First-principles data

At the DFT (PBEsol) level, monoclinic CdZnW2O8 [P2] (uniaxially strained by +2% along [010]) shows an average volume per atom of 11.9 Å^3/atom.

At the DFT (PBE) level, B2 CeMg [Pm-3m] shows an a-axis length of 3.847 Å, a ρ_calc of 4.794 g/cm³ and a mean NN distance of 3.332 Å. Measurements on it find a = 3.899 Å (CsCl type, 298 K).

At the DFT (PBE) level, tetragonal HfZr2TiO8 [I-42m] shows an average volume per atom of 11.3 Å^3/atom.

At the HSE06@PBE level, a sheet of MgCdCl4 shows a calculated bandgap energy of 5.81 eV.

According to PBEsol+D3, monoclinic In3SbSeTe5 [Cm] (remark: doubtful: it includes the strain energy of another functional's geometry) has an enthalpy of formation of -0.25 eV per atom.

At the DFT (PBE) level, monoclinic PtPdSi2 [P2_1/m] shows an average volume per atom of 15.2 Å^3/atom.

At the DFT (r2SCAN) level, hexagonal SiSe2 [P6_222] shows an electron band mass of 0.20 m_e.

At the SevenNet-0 (machine-learned potential) level, chalcopyrite MgSiP2 [I-42d] shows a bulk modulus B of 70 GPa.

According to DFT (PBE), trigonal Co2Ag2AlSb [P3m1] has a ρ_calc of 8.039 g/cm³, a mean NN distance of 2.552 Å, an a-axis length of 4.095 Å, a lattice constant c of 6.860 Å and a mean distance between the antimony site and the 4 closest atoms of 2.568 Å.

According to DFT (PBEsol), FeCo2Ni [P4/mmm] (-0.5% biaxial strain in the (100) plane) has an average volume per atom of 10.5 Å^3/atom.

At the DFT (PBEsol) level, monoclinic MgZnO2 [Cm] ((001) biaxial strain, ε = -1.5%) shows an average volume per atom of 11.7 Å^3/atom.

At the MACE-MPA-0 (machine-learned potential) level, cubic perovskite CsGeBr3 shows a longitudinal wave velocity of the polycrystalline aggregate of 3.143 km s⁻¹, a polycrystalline transverse sound velocity of 1.810 km s⁻¹ and a θD^el of 181.7 K.